Q: What does r2SCAN give for a carbon dangling bond (three silicon neighbors) with added fluorine near the interface between SiO2 and the polar faces of 4H-SiC (model 2) (1.0 Å inside 4H-SiC from interface 2, SiO2/4H-SiC on the (000-1) C face) (remark: one site in one model; the site was built around H, so may be tight; a lower structure may be missing; not checked against measurements)?
A: The ΔE_r for passivation at E_F = (E_c + E_v)/2 of 4H-SiC (atoms exchanged with F2 molecules, negative = exothermic) is -2.61 eV and the energy of passivation by HF with release of 1/2 H2 (exothermic if negative), Fermi level at mid-gap of 4H-SiC is 0.21 eV.